First-principles data

Hf2AlSi2 (100) surface [No. 71], 3.8 Å thick film / HISS (remark: doubtful: it includes the strain energy of another functional's geometry) / specific surface energy: 1.87 J m-2